First-principles data

According to a dielectric-dependent hybrid+SOC, BiAl0.75Sc0.25O3/CaGeO3 on LaAlO3(001) has a hole barrier from the first layer into the second of 1.45 eV, a computed first layer's gap of 3.27 eV and a computed second layer's gap of 4.29 eV.
According to a dielectric-dependent hybrid+SOC, the junction between PbTiO3 and LaAl0.25Sc0.75O3, strained to LaAl0.25Sc0.75O3 (001) has a hole barrier from the first layer into the second of 1.11 eV, a computed first layer's gap of 2.37 eV and a computed second layer's gap of 6.28 eV.
According to a dielectric-dependent hybrid+SOC, PbGeO3/PbTiO3 on CaTiO3(001) has a hole barrier from the first layer into the second of -0.476 eV, a computed first layer's gap of 0.847 eV and a computed second layer's gap of 2.16 eV.
According to a dielectric-dependent hybrid+SOC, the junction between NaSbO3 and PbTi0.25Ge0.75O3, strained to SrHf0.25Ti0.75O3 (001) has a hole barrier from the first layer into the second of -1.71 eV, a computed first layer's gap of 2.94 eV and a computed second layer's gap of 2.46 eV.